Calculated properties

PbHf4SnN3 [R3m] by DFT-r2SCAN -> shear modulus G 31 GPa, Young's modulus of elasticity 82 GPa
LiNiAl2 [P6_3/mmc, #194] by DFT-r2SCAN -> shear modulus G 61 GPa, Young's modulus of elasticity 151 GPa
Li3Sr3MgGa5Al8N16 [P1] by DFT-r2SCAN -> shear modulus G 83 GPa, Young's modulus of elasticity 206 GPa
NiGe2O6 [P4_2/mnm, #136] by DFT-r2SCAN -> shear modulus G 134 GPa, Young's modulus of elasticity 340 GPa
LiCu3ZnSi2S7 [Cc, #9] by DFT-r2SCAN -> shear modulus G 33 GPa, Young's modulus of elasticity 85 GPa
tetragonal BaZn2As2 by r2SCAN+rVV10 -> shear modulus G 30 GPa, Young's modulus of elasticity 77 GPa
Ti2TcAl [Pmma, #51] by DFT-PBEsol -> shear modulus G 77 GPa, Young's modulus of elasticity 199 GPa
OsAsP [Pmn21] by DFT-r2SCAN -> shear modulus G 150 GPa, Young's modulus of elasticity 360 GPa
Na2ZnSiSe4 [I-42m] by r2SCAN+rVV10 -> shear modulus G 17 GPa, Young's modulus of elasticity 44 GPa
SrV11As8O35 [P4, #75] by r2SCAN+U -> shear modulus G 25 GPa, Young's modulus of elasticity 60 GPa
Zr5C4 [C2/m, #12] by DFT-r2SCAN -> shear modulus G 138 GPa, Young's modulus of elasticity 332 GPa
Zr6Pb3C4 [P-6m2, #187] by DFT-r2SCAN -> shear modulus G 75 GPa, Young's modulus of elasticity 184 GPa